| formula | symmetry | case | theory | remark | result |
|---|---|---|---|---|---|
| CrFeNi<sub>8</sub> | No. 85 | 2 + 2 superlattice | MS0 | doubtful: it includes the strain energy of another functional's geometry | formation energy 0.01 eV per atom |
| MgSiO<sub>3</sub> post-perovskite | No. 63 | - | DFT-r2SCAN | - | electron effective mass 0.39 electron masses |